First-principles data

1. SiH₂I₂* dissociation to SiH₂I* + I* on the (110) face of Si-terminated Mo₃Si carrying 3.0 CO per nm², 1.35 nm² cell: r²SCAN+rVV10//rev-vdW-DF2 (remark: the same calculation in rev-vdW-DF2 missed its lab check on clean surfaces' barriers; an adsorbed state may be short-lived) reverse reaction barrier with respect to separately adsorbed products 0.53 eV
2. the reaction O2* → 2 O* on Rh(211) precovered with 5.6 Cl per nm², 1.07 nm² cell: rev-vdW-DF2 (remark: this method missed its lab check on clean surfaces' barriers; the saddle is mainly another motion than the bond's breaking) reverse reaction barrier with respect to separately adsorbed products 1.93 eV, TS energy shift, covered minus clean surface, gas-referenced 1.02 eV